With r2SCAN, we obtain for UNi₂Si₂ (I4/mmm) a U spin moment magnitude (with SOC) of 1.93 Bohr magnetons.